BaIrPdIn2 (P4/nmm), (100) surface, 9.3 Å film by r²SCAN => mean nearest-neighbour distance 2.767 angstrom, film thickness (nucleus to nucleus) 7.676 angstrom, shortest interatomic distance 2.627 angstrom
rhombohedral In₄Rh₃(101̄1) (R3̄m), thickness t = 11.5 Å by r²SCAN => mean nearest-neighbour distance 2.672 angstrom, film thickness (nucleus to nucleus) 10.52 angstrom, shortest interatomic distance 2.617 angstrom